DFT results

an O vacancy holding one H in amorphous In-Si oxide (In:Si = 5:1) (mean over sites) was studied in r2SCAN (remark: a learned potential made the glass; not checked against measurements), where its ΔE$_{fill}$ per H from H$_2$ gas, empty vacancy q = 0, filled vacancy q = +1, E$_F$ at CBM (negative = energetically favourable) equals -0.83 eV and its ΔE$_{fill}$ per H from H$_2$ gas, empty vacancy q = +2, filled vacancy q = +1, E$_F$ at CBM (negative = energetically favourable) equals 0.04 eV.